compound; symmetry; case; theory; remark; lattice thermal conductivity κ_L at 300 K with the defect modeled as a massless force-constant perturbation [W/(m K)]
3C-silicon carbide; #216; Fe interstitial, defect charge +2, concentration 1e20 cm⁻³, carrier-phonon scattering not included; r²SCAN + T-matrix and Boltzmann transport; "this method missed its lab check on dopants that give free carriers; the defect's scattering is probably a little low; may not be converged in the phonon mesh"; 349